compound  space group  case  method  remark  result
orthorhombic CuSbTe  Pnma, no. 62  -  MACE-MPA-0 (machine-learned potential)  without LO-TO splitting  highest zone-center phonon frequency 170 cm⁻¹
orthorhombic YSc2N3  Cmcm, no. 63  P on the N site (next to 2 Sc and 3 Y), 1 in 18  r2SCAN  -  substitution energy 2.71 eV